1. a single Ag adatom on Al(110): r²SCAN+rVV10 closest Al separation at the energetically most favourable adsorption site 2.60 Å, adatom z coordinate at its ground-state site, with the clean surface's topmost atom at z = 0 1.12 Å, Bader charge at the lowest-energy site -1.26 e, size of the adatom's Hirshfeld spin moment at its lowest-energy binding site 0.00 Bohr magnetons